isolated slab with 8 metal-atom layers built from bulk ferroelectric Pca21 ZrO2 in the (101) orientation, polar axis c, in-plane lattice relaxed, with areas as cut, with 1 × (OH⁻ added on the positive face and H⁺ added on the negative face) per 37 Å² cell by r2SCAN on r2SCAN+rVV10 geometries (remark: not checked against measurements; sensitive to the arrangement of H) → difference in vacuum energy level, positively poled face minus negatively poled face -0.08 eV
wurtzite AlN with Mg on 33.3% of the cation sites and V on 16.7% of the cation sites, stress-free, one quasi-random Al24Mg16V8N48 cell by LDA (remark: the same calculation in r2SCAN+rVV10 missed its lab check; the gap is narrow, which makes responses unsure) → ε_xx^∞ (x ⊥ c) 6.47, high-frequency dielectric constant parallel to the c axis 7.11
bare Ir(111), ordered monolayer of the phosphonic acid C8H19O3P (R-PO(OH)2 → RPO3H* + ½ H2, R = octyl), 4.49 molecules per nm², 2 per cell by rev-vdW-DF2 (remark: not checked against measurements) → work function of the unfunctionalized surface 5.78 eV
SiH(CH3)2_ads on ruthenium (0001) by r2SCAN+rVV10//rev-vdW-DF2 (remark: the same calculation in rev-vdW-DF2 missed its lab check) → ΔE_f (vs. CH4(g), SiH4(g), H2(g)) -1.89 eV
Si–Si bond breaking by F⁻ attack on SiH2(SiH3)-SiH3 in water (cluster model for Si), 1 further explicit water, etchant at 1 mol/L, associative path by ωB97M-V/C-PCM//B3LYP-D4 (remark: this method missed its lab check; no saddle was found, so a constrained structure stands in for it; with so few waters the separated reactants lie too high, so the etchant seems too reactive) → ΔG‡ for Si-O bond formation via TS3 measured from the separated reactants at 25 °C 55.0 kJ/mol
gas-phase reaction RuF6 + SiH4 → RuHF5 + SiH3F by r2SCAN-D4//PBE0-D3(BJ) (remark: not checked against measurements; a species has a lower, rearranged form) → reaction enthalpy change, ΔH_rxn (298 K) -102.9 kJ/mol
O-deficient, Y-doped monoclinic HfO2 (P21/c), 6.25% of cation sites holding Y and 1.56% of O sites empty for charge neutrality, lattice-matched to the polar phase's (001) plane under -1% biaxial strain, own minimum-energy orientation, cation disorder from a single Hf30Y2O63 SQS by HSE06 on r2SCAN+rVV10 geometries (remark: not checked against measurements) → calculated E_g (counting any defect levels) 5.15 eV
amorphous form of Ga2O3, O atom (bonded to 3 Ga; 3.45 Å from the defect) at an O vacancy holding one H (charge +1; as H on metal; the missing O was bonded to 3 Ga; nearest metals Ga at 1.9 Å, Ga at 2.2 Å, Ga at 2.3 Å, Ga at 3.3 Å and Ga at 3.7 Å) by LAK on r2SCAN geometries (remark: such values missed their lab check; a learned potential made the glass) → ¹⁷O NMR quadrupolar coupling parameter C_Q 6.06 MHz
CH3N(C)CHCHN(CH2)CH2* → CH2N(CH2)CHCH* + CH3NC* on Ni-terminated δ-Ni2Si(100) (b < a < c) by r2SCAN+rVV10//rev-vdW-DF2 (remark: not checked against measurements) → reaction energy with each species adsorbed separately -0.42 eV
an isolated pair of neutral Be and Zr atoms, lowest electronic state found, classical scattering by the repulsive part of the potential, by centre-of-mass energy by scalar-relativistic r2SCAN (remark: not checked against measurements) → diffusion cross-section Q⁽¹⁾ at E = 100 eV 2.27 Å², diffusion cross-section Q⁽¹⁾ at E = 300 eV 1.21 Å², diffusion cross-section Q⁽¹⁾ at E = 1000 eV 0.526 Å², diffusion cross-section Q⁽¹⁾ at E = 3000 eV 0.208 Å²
aqueous equilibrium [In(H2O)6]³⁺ + C6H6NO6³⁻ ⇌ [In(C6H6NO6)(H2O)3] + 3 H2O, ligand, in any protonation state: nitrilotriacetate by r2SCAN-D4/SMD//B3LYP-D4 with 12 explicit outer waters (remark: the same calculation in ωB97M-V/SMD missed its lab check; the method's mean absolute error on like measurements is 1.9 log units) → log₁₀ K_bind (25 °C) 23.7
amorphous InGaZnO4 of low density (5.24 g/cm³), Zn atom (neighbours O at 1.97, 2.00 and 2.04 Å; H at 1.63 Å; nearest metal Zn at 2.67 Å; 1.63 Å from the defect) at an O vacancy holding two H (charge +2; as one H on metal and a hydroxyl; the missing O was bonded to 2 In and 2 Zn; nearest metals Zn at 1.9 Å, Zn at 2.0 Å, In at 2.3 Å, In at 2.7 Å and Ga at 3.5 Å) by r²SCAN (remark: not checked against measurements; a learned potential made the glass; without the cell's charged background, about 0.2 eV higher per unit of positive charge; with the core hole its sign may differ) → initial-state Zn 1s core-level binding energy shift relative to the Zn average in the defect-free film 0.99 eV, initial-state contribution to the Zn 1s binding energy shift, referenced to the same atom with no defect present 1.34 eV
reaction Rh(cod)(Cp)* + O* → Rh(cyclo[CH2CH2CHCHCH2CHCHCH])(Cp)* + OH* on Rh(211), cod: 1,5-cyclooctadiene by rev-vdW-DF2 (remark: this method puts whole depositions too far uphill) → reaction energy with each species adsorbed separately -1.33 eV
the reaction AlFI2* → AlI2* + F* on Al/Co-terminated CoAl(110) by harmonic transition-state theory on RPBE//rev-vdW-DF2 (remark: the barrier may be too low, as DFT didn't follow the whole path) → log10 of the reactive sticking coefficient at 300 °C -2.1
an adlayer of CH3CH(CH3)O on N/Ti-terminated TiN(100), 1.07 nm² cell by rev-vdW-DF2 → WF at 5.6 per nm² 3.19 eV, layer-averaged Bader charge of the adsorbates at a surface density of 5.6 nm⁻² -0.54 e, WF at 6.5 per nm² 3.19 eV, layer-averaged Bader charge of the adsorbates at a surface density of 6.5 nm⁻² -0.53 e
OH-terminated amorphous Al2O3 (7.2 OH nm⁻²), reaction [C2H3O2]* + WCl5 → Cl* + [C2H3O2]WCl4* at a full inhibitor layer of acetic acid (bound by AcOH + OH* → C2H3O2* + H2O; 5.4 per nm²), 1.11 nm² of surface per supercell by r2SCAN+rVV10 (remark: not checked against measurements; one patch of a glass that a learned potential made; other bonds change too; the reference layer relaxed to a lower form; the slab has a lower form) → energy of the adsorbed products relative to the separated reactants -0.43 eV
monoclinic HfO2, substitutional P on the O site, O site with 3 Hf ligands, mean bond length 2.08 Å, net spin moment 0 μB when the charge is +5 and 1 μB when it is +4, metastable geometry at charge +4 by DD-r2SCAN (remark: it has rearranged away from the named sites; one charge is never the lowest (negative U); such barriers missed their lab check, and real ones can be far lower) → classical barrier to electron trapping by the defect in charge state +5, from configuration-coordinate curves 1.64 eV, Marcus barrier for electron capture in charge state +5 0.15 eV
amorphous In-Ga-Zn oxide (In:Ga:Zn = 5:1:6), O atom (bonded to 1 In and 3 Zn; to 4 Zn without the defect; 2.62 Å from the defect) at interstitial H (charge -1; as H on metal; nearest metals Zn at 1.7 Å, Zn at 1.7 Å, Zn at 1.8 Å, In at 2.9 Å and Zn at 3.3 Å) by r²SCAN (remark: not checked against measurements; a learned potential made the glass; usually not the lowest form at this charge; includes a lasting rearrangement of the glass; without the cell's charged background, about 0.2 eV higher per unit of positive charge; with the core hole its sign may differ) → initial-state O 1s core-level binding energy shift relative to the O average in the defect-free film -0.24 eV, initial-state contribution to the O 1s binding energy shift, referenced to the same atom with no defect present -0.28 eV
model SiOCH: methylated a-SiO2, 2.8 Si-CH3 nm⁻², 1.4 OH nm⁻², Si2Cl6 adsorbed on a full inhibitor layer of (dimethylamino)trimethylsilane (bound by SiMe3(NMe2) + H* → SiC3H9* + C2H7N; 0.7 per nm²), cell footprint 1.45 nm², gas pressure set to 10 Pa by transition-state theory on rev-vdW-DF2//r2SCAN+rVV10 (remark: not checked against measurements; one patch of a glass that a learned potential made; the slab may have a lower form; with estimated vibrations) → log10 of the equilibrium fractional coverage by the intact molecule at 400 °C, ignoring reactions -10.4
Mg/Ti co-substituted wurtzite AlN with cation-site fractions of 16.7% Mg and 16.7% Ti, (0001)-oriented film at -3% biaxial strain, single Al32Mg8Ti8N48 special quasirandom structure, monodomain by r²SCAN (remark: not checked against measurements) → C11 371 GPa, C12 169 GPa, C13 123 GPa, C33 347 GPa, C44 86 GPa
non-polar orthorhombic (Pbcn) HfO2 with Al on 6.25% of the cation sites, Ce on 3.12% of the cation sites and compensating vacancies on 1.56% of the O sites, stress-free, one quasi-random Hf29Al2CeO63 cell by r²SCAN (remark: not checked against measurements) → smallest pseudocubic lattice constant 4.922 Å, intermediate axis length of the pseudocubic unit cell 5.195 Å, long-axis lattice parameter of the pseudocubic cell 5.685 Å
bare W(110), O atom (bonded to H and C, and to W of the surface; donating an H bond to O) of intact adsorbed hexafluoroacetylacetone (enol), coverage 0.88 per nm² by RPBE ΔSCF on r2SCAN+rVV10 geometries (remark: not checked against measurements) → core-level O 1s binding-energy shift (relative to O bonded to H and C in gaseous Hhfac, after adding the adsorbate-free surface's work function) -2.74 eV
Rh2Si in Pnma, #62 by optB88-vdW//rev-vdW-DF2 (remark: not checked against measurements) → G_f at 200 °C (harmonic phonon calculation) -0.643 eV atom⁻¹, G_f at 300 °C (harmonic phonon calculation) -0.645 eV atom⁻¹, G_f at 400 °C (harmonic phonon calculation) -0.646 eV atom⁻¹
free-standing 2H-MoS2 monolayer with an adsorbed B atom by HSE06 (remark: the same atoms are lower as another defect; not checked against measurements) → neutral defect formation energy (α-boron reference) 3.48 eV
gas-phase conversion of SiHCl3 to SiCl3OCH(CH3)2 via protonolysis by CH3CH(CH3)OH with release of H2 by CCSD(T)//ωB97X-D3(BJ) (remark: the same calculation in ωB97M-V missed its lab check on activation energies) → ΔH‡ (298 K, singlet path, vs. separated reactants) 115.3 kJ/mol
loss of one H atom from adsorbed BH3 to the Mo(111) surface, leaving BH2* and H* by r2SCAN+rVV10//rev-vdW-DF2 (remark: not checked against measurements) → reaction energy with each species adsorbed separately -0.31 eV
bare Si(100), with buckled dimers (p(2×2)), N atom (in C3H8N; bonded to 2 C, and to Si of the surface) of the adsorbed product of the step Hf(NEtMe)4 → Hf(NEtMe)3* + NEtMe*, coverage 0.85 per nm² by r2SCAN on r2SCAN+rVV10 geometries (remark: the product may have lower forms) → net Bader charge of the nitrogen atom in the ground state -1.56 e, QTAIM charge of N in the presence of the core hole, including the hole's charge -1.35 e, gain in QTAIM electron population of the adsorbate due to the core hole (exaggerates the charge transfer) 0.18
monoclinic (P21/c) HfO2 with Y on 12.5% of the cation sites and compensating vacancies on 3.12% of the O sites, stress-free, one quasi-random Hf28Y4O62 cell by r2SCAN+rVV10 (remark: not checked against measurements) → ΔE vs. Pca2_1 -19.7 meV per formula unit
F on O's site in amorphous In-Ga oxide (In:Ga = 1:1), at an O site originally bonded to Ga at 1.88 Å, Ga at 1.93 Å, In at 2.17 Å, Fermi level at the conduction band minimum, against ½F2 and ½O2 by HSE06 (relaxed in HSE06) (remark: a learned potential made the glass; not checked against measurements; one site in one model; includes a lasting rearrangement of the glass) → defect formation energy, q = +1 -1.09 eV, defect formation energy, q = -1 1.09 eV
Cu/Cu(100), single adatom at a close-packed step with alternating Cu and W edge atoms by transition-state theory on PBEsol (remark: the same calculation in r2SCAN+rVV10 missed its lab check on barriers; the added element's arrangement is assumed) → single-path hop rate of a step-attached adatom along the step foot at 25 °C 1.6e+08 s⁻¹, single-path hop rate of a step-attached adatom along the step foot at 100 °C 1.2e+09 s⁻¹, single-path hop rate of a step-attached adatom along the step foot at 250 °C 1.2e+10 s⁻¹, single-path hop rate of a step-attached adatom along the step foot at 400 °C 4.2e+10 s⁻¹
Se_S point defect in suspended monolayer 1T-HfS2 by dielectric-dependent range-separated hybrid r2SCAN (remark: the defect holds the carrier little better than the perfect sheet does; no stable state was found at the charge between them; a charge is only barely stable; such values missed their lab check) → E(2+/0) - E_VBM 0.20 eV, E_CBM - E(2+/0) 2.85 eV, CTL (+2/0) w.r.t. vacuum -7.29 eV
aqueous [ZrF2(OH)3(H2O)]⁻, octahedral, singlet by ωB97M-V/SMD//B3LYP-D4 with no outer waters → E(HOMO) -10.518 eV, E(LUMO) (may correspond to a diffuse state) 0.671 eV, continuum-model energy of solvation -346.4 kJ/mol, dipole moment (origin at the center of mass) 8.32 D